Task: estimate the HSE03 result for the (110) monoclinic Ni2Ge3O8 surface [C2/m, #12] (14.6 Å thick layer).
Answer: ionization energy 7.57 eV

Task: estimate the HSE result for the (100) orthorhombic InGa4P4Sb surface [Imm2, #44] (6.0 Å thick layer).
Answer: ionization energy 5.61 eV

Q: What does TM give for the (11-20) rhombohedral RbBiF6 surface [R-3, #148] (7.8 Å thick layer)?
A: The ionization energy is 9.77 eV.

Q: What does BEEF-vdW give for a sheet of As2O3 [C2] (1 layer)?
A: The ionization energy is 6.25 eV.

Task: estimate the sX-LDA result for the (11-20) trigonal LaAuAsH surface [P3m1, #156] (10.8 Å thick layer).
Answer: ionization energy 4.44 eV

Task: estimate the HSE result for the (110) cubic TiMnPtAl surface [F-43m, #216] (8.5 Å thick layer).
Answer: ionization energy 4.96 eV

Task: estimate the LDA result for an As-on-S substitution (site 3 of 3) in a sheet of N2S3Cl2 (1-in-15 replacement) (remark: doubtful).
Answer: ionization energy 5.27 eV

Q: What does HSE give for the (11-20) rhombohedral MgCd2Hg2Te5 surface [R3m, #160] (9.2 Å thick layer)?
A: The ionization energy is 5.68 eV.

Task: estimate the r²SCAN result for the (101) surface of ThCr2Si2-type BaRu2As2 [I4/mmm] (3.9 Å film).
Answer: ionization energy 4.27 eV

Task: estimate the BEEF-vdW result for the (11-20) surface of SnGe3Se3Te [R3m] (10.1 Å film).
Answer: ionization energy 5.02 eV

Q: What does GGA-PBEsol give for an ultrathin sheet of InSe?
A: The ionization energy is 6.02 eV.

Q: What does r²SCAN give for a (11-20)-oriented film of HfTe (thickness of about 7 Å, with substitution of the outermost Te by S)?
A: The ionization energy is 3.45 eV.